Q: What does PW91 give for the (11-20) surface plane of YSeH (space group P-6m2) (5.7 Å slab)?
A: The surface energy is 1.09 J/m².

Q: What does DFT-PBE give for the (110) surface plane of TiNbSi4 (space group F222) (8.3 Å slab)?
A: The surface energy is 2.38 J/m².